Simulation summary

When Al3GaN6Y2 [P-6m2, no. 187] is calculated with PBEsol, the calculated Eg^dir is 1.488 eV.

We ran PET-MAD-S 1.6 (machine-learned potential) on ScTiZr6Cu4 [I4mm] and found that its transverse sound velocity vt of the polycrystalline aggregate is 2.340 km/s and its Debye temperature (elastic) is 294.2 K.